Compound & Space group & Method & Remark & Result \\
\hline
V$_{5}$CuFe$_{4}$ & P4/mmm, no. 123 & DFT-r2SCAN & doubtful: it relaxed to a cell whose proportions differ from the given one's by over 8% & average volume per atom 12.9 Å³ per atom \\
Li3BiS4 & I4/mmm & DFT-HSE06 & - & theoretical energy band gap 0.00 eV \\